{"compound": "Ti-substituted ZnO (P63mc, Zn-site dopant fraction 2.78%, dopant concentration 1.2×10²¹ cm⁻³)", "system": "periodically doped with neutral impurities, r2SCAN cell parameters from before doping, excluding SOC", "method": "HSE06 on r²SCAN geometries", "remark": "not checked against measurements", "mean energy of the second-lowest majority-spin Ti d level in the conduction band (above the valence band edge) [eV]": 5.24, "bottom of the second-lowest majority-spin Ti d level in the conduction band (above the valence band edge) [eV]": 4.92, "top of the second-lowest majority-spin Ti d level in the conduction band (above the valence band edge) [eV]": 5.45, "filling of the second-lowest majority-spin Ti d level in the conduction band [%]": 0.0, "share on Ti of the second-lowest majority-spin Ti d level in the conduction band [%]": 54}
{"compound": "clean Ru(0001)", "system": "reaction AlEt3 → AlEt2* + Et* (AlEt3 = triethylaluminium) at a full inhibitor layer of (dimethylamino)trimethylsilane (bound by SiMe3(NMe2) → SiC5H14N* + ½ H2; 1.9 per nm²), less one molecule per cell,, in-plane cell area 1.57 nm²", "method": "r²SCAN+rVV10", "remark": "not checked against measurements; other bonds change too", "E(adsorbed products) − E(separated reactants) [eV]": -2.75}